DFT results

Within DFT-PBEsol, Ca12Sn3SiO4 [P4/mmm] is found to have a volume of 21 Å³/atom.
Fe2AgAl3 [P4/mmm] was studied in DFT-PBEsol, where its volume equals 13 Å³/atom.
BiSb6As [R3m] was studied in PBEsol+D3, where its volume equals 29 Å³/atom.
MgLaNi2Si2 [P-3m1] was studied in DFT-PBEsol, where its volume equals 17 Å³/atom.
MgY3Ir3Zn2 [Amm2] was studied in PET-MAD-S 1.6 (machine-learned potential), where its volume equals 19 Å³/atom.
Within DFT-r2SCAN, K2AgVCl6 [P-3m1] is found to have a volume of 28 Å³/atom.
Within SevenNet-l3i5 (machine-learned potential), Mg4ZrAg5 [P4/mmm] is found to have a volume of 19 Å³/atom.
Y4SiSe3 [I4/mmm] was studied in MACE-MPA-0 (machine-learned potential), where its volume equals 24 Å³/atom.